Simulation summary

Formula & Space group & Case & Functional & Extinction ratio of the wire grid at 318 nm [dB] & WGP transmittance at 318 nm [%] \\
\hline
Ca$_3$IrO$_6$ & P2$_1$/c, monoclinic & gap: HSE06, wavelength: 318, period: 87, width: 26, height: 131 & Meep, on r²SCAN with the gap of HSE06 & 17.5 & 66 \\